Within HSE06 ΔSCF on r2SCAN+rVV10 geometries, a surface N atom (bonded to 2 Si, and to C of the adsorbate; 0.4 Å below the adsorbate-free surface's top heavy atom) beside intact adsorbed RuCp2 on beta-Si$_{3}$N$_{4}$ (0001) (clean surface) (surface concentration Γ = 0.67 nm⁻²) (remark: its lab check passed, but had no case like this; the surface is metastable, as it has a lower form; partly dissociated, with a bond stretched by over 18%) is found to have a N 1s BE (vs. E$_{vac}$ of the adsorbate-free surface, one-point calibration to experiment) of 403.12 eV and a N 1s core-level shift with respect to the substrate line of 0.47 eV.